Computed values

| formula | case | theory | remark | initial-state Bader charge of Hf (no core hole) [e] | Bader charge of Hf with the core hole (hole charge included) [e] |
|---|---|---|---|---|---|
| a-HfO2 (6.7 OH/nm²) | surface Hf atom (bonded to 6 O, and to O of the adsorbate; 3.3 Å below the adsorbate-free surface's top heavy atom) beside intact adsorbed EtOH, surface coverage 0.84 nm⁻² | r2SCAN on r2SCAN+rVV10 geometries | one small patch, and a learned potential made the glass | 2.63 | 2.78 |